DFT results

[r2SCAN+rVV10] Tl2Sn2S3 in C2/c, (100) surface, ending in half a plane of S over TlSn, from the bulk band edges: ionization energy = 5.09 eV
[r2SCAN+rVV10] (101)-oriented orthorhombic Cs2ReO3Cl3 surface in No. 62, terminated by 2 Cl, with CsCl beneath, from the bulk band edges: ionization energy = 6.91 eV
[DFT (r2SCAN)] Sr2Cu2CoO2S2 in I4/mmm, (103) surface, ending in half a plane of OS2 over Cu, from the bulk band edges: ionization energy = 4.35 eV
[DFT (r2SCAN)] AgMg2GaS4 in I-42m, (001) surface, ending in half a plane of Mg over 2 S, from the bulk band edges: ionization energy = 7.33 eV
[hybrid DFT (HSE06)] hexagonal vanadium monoselenide (VSe) in No. 194, (10-10) slab, Se-terminated, with 2 V beneath, from the bulk band edges: ionization energy = 5.99 eV
[hybrid DFT (HSE06)] (100)-oriented rocksalt calcium selenide surface, CaSe-terminated, with CaSe beneath, from the bulk band edges: ionization energy = 5.17 eV
[r2SCAN+U] monoclinic manganese trifluoride (MnF3) in No. 15, (11-1) slab, F-terminated, with 2 F beneath, from the bulk band edges: ionization energy = 8.33 eV
[hybrid DFT (HSE06)] (100)-oriented triclinic RbNTeO3F4 surface in No. 2, O-terminated, with O, half a layer of N2F4 and Rb beneath, from the bulk band edges: ionization energy = 9.02 eV